First-principles data

With r2SCAN, we obtain for a Ga atom (bonded to 4 O; to 5 O without the defect; 1.77 Å from the defect) at an O vacancy (charge 0; the missing O was bonded to 1 In, 1 Ga and 2 Zn; nearest metals In at 1.5 Å, Ga at 1.8 Å, Zn at 2.2 Å, Zn at 2.7 Å and Ga at 3.5 Å) in InGaZnO4 (amorphous, quench rate = 3 K/ps) (remark: such values missed their lab check; a learned potential made the glass; includes a lasting rearrangement of the glass) a C_Q(⁷¹Ga) of 11.6 MHz and an EFG asymmetry parameter η of 0.58.
With HSE06 on r²SCAN geometries, we obtain for a Ga atom (bonded to 5 O; to 4 O without the defect; 2.49 Å from the defect) at interstitial H (charge +1; as a hydroxyl; nearest metals Ga at 2.4 Å, Ga at 2.5 Å, Ga at 2.5 Å, Ga at 2.7 Å and Ga at 2.8 Å) in Ga2O3 (amorphous) (remark: such values missed their lab check; a learned potential made the glass) a C_Q(⁷¹Ga) of -20.0 MHz.